crystal  space group  theory  result
PtMo3Te4Se4  Pm  rVV10  mean interatomic distance between tellurium and its 3 nearest neighbouring atoms 2.794 Å; mean interatomic distance between selenium and its 3 nearest neighbouring atoms 2.589 Å
Bi4Sb4TeSe11  Pm  PBE+D3(BJ)  mean interatomic distance between tellurium and its 3 nearest neighbouring atoms 2.979 Å; mean interatomic distance between selenium and its 3 nearest neighbouring atoms 2.902 Å
Ga4TeS3Se2  P1  PBEsol  mean interatomic distance between tellurium and its 3 nearest neighbouring atoms 2.611 Å
WTeSe  Pm  r²SCAN+rVV10  mean interatomic distance between tellurium and its 3 nearest neighbouring atoms 2.715 Å
Bi2Sb2STe4Se  Cm  PBE+D3(BJ)  mean interatomic distance between tellurium and its 3 nearest neighbouring atoms 3.045 Å; mean interatomic distance between selenium and its 3 nearest neighbouring atoms 2.849 Å
Pt2Pd2Se6TeS  P1  rev-vdW-DF2  mean interatomic distance between tellurium and its 3 nearest neighbouring atoms 2.599 Å
LiZnPTe2Se2  C2  PBEsol  mean interatomic distance between tellurium and its 3 nearest neighbouring atoms 2.620 Å; mean interatomic distance between selenium and its 3 nearest neighbouring atoms 2.410 Å
WSnTe3Se  C2/m  r2SCAN  mean interatomic distance between tellurium and its 3 nearest neighbouring atoms 2.890 Å; mean interatomic distance between selenium and its 3 nearest neighbouring atoms 2.642 Å